Formula; Space group; Method; Result; lab value
Te4O11F2; C2, #5; r2SCAN meta-GGA; "D_calc 6.23 g/cm³; formation energy with respect to competing phases 41 meV atom⁻¹"; -
perchlorate of potash; I41/a, #88; DFT (PBE); "D_calc 2.35 g/cm³; cohesive energy (E_coh) 3.08 eV atom⁻¹"; KClO4 (orthorhombic, Pnma): density = 2.5298 g/cm³ (298 K)